Computed values

compound; symmetry; case; theory; result
RbC2N3; -; (100)-oriented film, approx. thickness 9 Å, P instead of the outermost N; PBE0@PBE; ionization energy 6.06 eV
Ir3RuRh6Ni2Al12; Fmm2; -; SevenNet-l3i5 (machine-learned potential); bulk modulus 196 GPa
In2GaAl2As5 (indium gallium aluminum arsenide); R3m; (11-20) surface, 8.3 Å thick film; DFT-PBEsol; electron affinity 4.09 eV
Fe2Co3Ni3; P-4m2; -; DFT (LDA); "lattice constant a 3.462 Å; lattice constant c 6.806 Å"